Ti(cyclo[CCHCHCHCH]) adsorbed on Si-terminated C54-TiSi2(111) precovered with 8.8 Si per nm², 1.36 nm² cell | rev-vdW-DF2 | shortest interfacial Ti–Si bond, adsorbate Ti to surface Si: 2.45 Å | shortest Ti(adsorbate)–Ti(surface) bond length: 3.10 Å | shortest interfacial C–Si bond, adsorbate C to surface Si: 1.87 Å | longest titanium-carbon bond length in the adsorbate: 2.39 Å | longest C-C bond length in the adsorbate: 1.44 Å